## BiSb5Se3Te6 [No. 8], neutral Te vacancy (site 5 of 6), supercell size: 45 atoms, reference: pure elements
DFT-LDA results
formation energy: 1.60 eV

## HInO2(100) slab [No. 31], film 6.7 angstroms in thickness
PBE0@PBE results
electron affinity: 4.31 eV

## Pd6SiGe2 [No. 174]
r²SCAN results
remark: doubtful: it includes the strain energy of another functional's geometry
formation energy: -0.57 eV per atom

## Mn2Fe2Co [No. 12]
r²SCAN results
net magnetic moment: 1.98 μB per atom

## As2Se3 [P21/c], sheet, 3 layers
DFT-LDA results
calculated band gap: 0.93 eV
experiment: bulk As2Se3 (P21/c): band gap = 2.1 eV (crystalline)

## HfWN2O2 [Pc], (010) surface, 15.1 Å film
HSE06@PBE results
electron affinity: 4.33 eV

## In2Al2Se3Te3 [No. 6], 2D sheet, 2-layer stack
PBE+D3(BJ) results
remark: doubtful
work function: 5.20 eV

## Bi2PV3C6, 2D sheet
r²SCAN results
remark: doubtful
ionization potential: 6.09 eV

## CaH4CdO4 [No. 10], 2D sheet, 1L nanosheet
SevenNet-0+D3(BJ) (machine-learned potential) results
formation energy: -1.50 eV per atom

## aluminum nitride (AlN) [No. 216], Ge at the Al position, 1 out of 27
PBE+D3 results
remark: doubtful: it includes the strain energy of another functional's geometry
substitution energy: 4.13 eV

## V2ZnAl(110) slab [No. 123], film 3.7 angstroms in thickness
GGA-PBEsol results
work function: 3.98 eV

## Pt3Hg(111) slab [No. 221], film 6.9 angstroms in thickness
PET-MAD-S 1.6 (machine-learned potential) results
surface energy: 1.21 J/m²

## HfZr2TiSe8 [No. 10], 2D sheet, 1L nanosheet
optB88-vdW results
electron affinity: 5.47 eV

## titanium trisulfide (TiS3) [No. 11]
GLLB-SC results
calculated band gap: 0.77 eV
experiment: band gap = 1.3 eV

## SnPb3Se4 [No. 221]
PET-OMAD-S (machine-learned potential) results
formation energy: -0.51 eV per atom

## RuIrBr6 [No. 162]
r2SCAN+D3(BJ) results
lattice constant a: 6.508 Å
lattice constant c: 5.860 Å

## PtCoOSe(11-20) slab [No. 160], film 7.7 angstroms in thickness
GGA-PBEsol results
mean distance to the nearest neighbour: 2.006 Å
distance between the film's outermost nuclei: 6.734 Å
shortest distance between two atoms: 1.819 Å

## YC6 [No. 194], neutral Y vacancy, simulation box of 42 atoms
r²SCAN results
density of states within about 0.4 eV of the Fermi level: 0.195 states/eV per atom

## V2AlC MAX phase [P63/mmc], (10-10) surface, 7.5 Å film
GGA-PBEsol results
mean distance to the nearest neighbour: 2.141 Å
distance between the film's outermost nuclei: 6.715 Å
shortest distance between two atoms: 1.944 Å

## ZrTi3O8(010) slab [No. 65], film 9.8 angstroms in thickness
HSE results
calculated band gap: 3.13 eV

## Ta2NbN3(10-10) slab [No. 189], film 9.0 angstroms in thickness
optB88-vdW results
remark: doubtful: it includes the strain energy of another functional's geometry
surface energy: 3.55 J/m²

## MoPtS3Se [No. 6], 2D sheet, 3-layer stack
DFT-LDA results
net magnetic moment: 0.00 μB per atom

## ZrSiC2(11-20) slab [No. 186], film 4.9 angstroms in thickness
GGA-PBE results
work function: 3.47 eV

## germanium (Ge), As substitutional, dopant: As, 3.12%
GFN1-xTB (tight binding) results
density of states within about 0.4 eV of the Fermi level: 0.208 states/eV per atom